BaCaMg4Bi4 in Cmmm
functional: HSE06
remark: doubtful: the cell and its end members may not have kept one structure
alloy formation enthalpy from the I4/mmm parent compounds BaMg2Bi2 and CaMg2Bi2: 4.243 meV atom⁻¹